Computed values

1. BeZn4SeTe4 in Imm2: r2SCAN maximum first-shell Zn–neighbour separation r_max 2.630 Å
2. HfCoZn in Cmcm, +1.5% uniaxial strain along [100]: r2SCAN maximum first-shell Zn–neighbour separation r_max 2.526 Å, strain averaged over the two transverse directions -0.511 %
3. Y6Zn3AlGa2 in Immm: r2SCAN maximum first-shell Zn–neighbour separation r_max 3.626 Å
4. ZnHgS2 in Pmn21: HSE06 maximum first-shell Zn–neighbour separation r_max 2.441 Å
5. HgZn2CdSSe3 in Cm, -1.5% biaxial strain in the (001) plane: HSE06 maximum first-shell Zn–neighbour separation r_max 2.482 Å, strain perpendicular to the (001) plane 1.622 %
6. ZnBiI in Cmcm, +1.6% uniaxial deformation along [001]: r²SCAN+D3(BJ) maximum first-shell Zn–neighbour separation r_max 2.695 Å, strain averaged over the two transverse directions -0.649 %
7. Sn3ZnO4 in Amm2, (001) plane strained biaxially by -1%: HSE06+D3 maximum first-shell Zn–neighbour separation r_max 2.017 Å, strain perpendicular to the (001) plane 0.430 %
8. ZnTeO4 in P2/c, at 12 GPa: HSE06 maximum first-shell Zn–neighbour separation r_max 2.083 Å, volumetric strain -7.037 %
9. ZnGeO3 in Amm2, +2% uniaxial deformation along [010]: r2SCAN maximum first-shell Zn–neighbour separation r_max 2.104 Å, strain averaged over the two transverse directions -0.768 %
10. Zn3Cd2In2S8 in F222, (001) plane strained biaxially by -1.2%: HSE06 maximum first-shell Zn–neighbour separation r_max 2.436 Å, strain perpendicular to the (001) plane 1.376 %
11. RhPt2Zn in Cmmm, (001) plane strained biaxially by -1.5%: r2SCAN maximum first-shell Zn–neighbour separation r_max 2.778 Å, strain perpendicular to the (001) plane 1.304 %
12. orthorhombic ZnGeN2 in Pna21, +1% uniaxial strain along [100]: r2SCAN maximum first-shell Zn–neighbour separation r_max 2.050 Å, strain averaged over the two transverse directions -0.247 %
13. TlInZnSiTe4 in I222, +0.5% uniaxial deformation along [100]: HSE06 maximum first-shell Zn–neighbour separation r_max 2.696 Å, strain averaged over the two transverse directions -0.130 %
14. Zn5S2SeTe2 in Cm, (001) plane strained biaxially by +1%: HSE06 maximum first-shell Zn–neighbour separation r_max 2.674 Å, strain perpendicular to the (001) plane -0.931 %
15. CdZnTe2 in Pmc21: r2SCAN maximum first-shell Zn–neighbour separation r_max 2.672 Å
16. Cd4Zn2Se2Te3S in P1, (100) plane strained biaxially by +1%: HSE06 maximum first-shell Zn–neighbour separation r_max 2.708 Å, strain perpendicular to the (100) plane -0.721 %
17. ZnN6 in P21/c, +1.5% uniaxial deformation along [010]: r²SCAN+D3(BJ) maximum first-shell Zn–neighbour separation r_max 2.033 Å, strain averaged over the two transverse directions -0.469 %
18. ZnTaVO6 in P1, (001) plane strained biaxially by +2%: PBEsol maximum first-shell Zn–neighbour separation r_max 1.986 Å, strain perpendicular to the (001) plane -0.602 %
19. BaSr2Zn3O6 in C2, at 3 GPa: r2SCAN maximum first-shell Zn–neighbour separation r_max 2.006 Å, volumetric strain -2.997 %
20. MgZn4Se3Te2 in Cm, (001) plane strained biaxially by +2%: r2SCAN maximum first-shell Zn–neighbour separation r_max 2.682 Å, strain perpendicular to the (001) plane -1.961 %
21. Sr5CaAg4Zn2 in C2/m, at 8 GPa: r2SCAN maximum first-shell Zn–neighbour separation r_max 3.158 Å, volumetric strain -16.13 %
22. Zn6S5Te in Cm, +2% uniaxial strain along [010]: HSE06 maximum first-shell Zn–neighbour separation r_max 2.598 Å, strain averaged over the two transverse directions -0.573 %
23. CdZn2S3 in Cc, at 2 GPa: r2SCAN maximum first-shell Zn–neighbour separation r_max 2.335 Å, volumetric strain -2.591 %
24. Cd2Zn3O5 in Cm, -1.2% uniaxial deformation along [100]: HSE06 maximum first-shell Zn–neighbour separation r_max 2.003 Å, strain averaged over the two transverse directions 0.410 %
25. Y2NiZnSi2 in Pmm2: r2SCAN maximum first-shell Zn–neighbour separation r_max 2.383 Å
26. Mg2ZnO3 in Cc, (001) plane strained biaxially by -1.2%: r2SCAN maximum first-shell Zn–neighbour separation r_max 1.981 Å, strain perpendicular to the (001) plane 0.801 %
27. Li2Zn2AsP in Cm, +1.2% uniaxial deformation along [100]: r2SCAN maximum first-shell Zn–neighbour separation r_max 3.084 Å, strain averaged over the two transverse directions -0.204 %
28. Ca2ZnNi2 in Immm, -0.8% biaxial strain in the (100) plane: r2SCAN maximum first-shell Zn–neighbour separation r_max 2.467 Å, strain perpendicular to the (100) plane 0.729 %
29. CsZnI3 in Cmc21, at 6 GPa: r2SCAN maximum first-shell Zn–neighbour separation r_max 2.574 Å, volumetric strain -25.08 %
30. Zn3CdSSe2Te in P1, -0.8% uniaxial deformation along [001]: r2SCAN maximum first-shell Zn–neighbour separation r_max 2.617 Å, strain averaged over the two transverse directions 0.242 %
31. RbLiZnS2 in C2/c, +1.5% biaxial strain in the (100) plane: r2SCAN maximum first-shell Zn–neighbour separation r_max 2.387 Å, strain perpendicular to the (100) plane -1.515 %
32. SrMgZn2F8 in Cmmm: r2SCAN maximum first-shell Zn–neighbour separation r_max 2.134 Å